[HSE06] Ta3NbP4 in Pmm2, No. 25, neutral vacant P site (site 1 of 4), 32-atom cell, from the pure elements (remark: doubtful: it includes the strain energy of another functional's geometry): defect formation energy = 4.74 eV
[rev-vdW-DF2] CrOCl in Pmmn, No. 59: magnetization M = 1.00 μB per atom
[optB88-vdW] RbCuTe3 in C2/c, No. 15, (001) facet, 11.5 Å film (remark: doubtful): electron work function = 4.80 eV
[HISS] Cd2HgS2Se in Cmc2_1, No. 36, (100) facet, 6.3 Å film: electron affinity χ = 3.84 eV